First-principles data

According to r²SCAN+rVV10, the clean GaAs(110) surface after uptake of 3.0 Br atoms/nm² (1.35 nm² cell) (remark: a rebuilt layer, which a real surface needn't reach; this method missed its lab check on level shifts) has a shift of the vacuum level from the unmodified surface (against the potential deep in the slab) of 0.76 eV.